Calculated properties

Calculations on Mg on the Si site at the (113) twin boundary in C54 TiSi$_{2}$ (one impurity atom per 0.72 nm², a being the shortest cell edge and c the longest) with PBEsol (remark: not checked against measurements) yield a min E$_{seg}$ vs. substitutional solute in bulk TiSi$_{2}$ (E$_{seg}$ < 0: segregation favored) of -1.57 eV.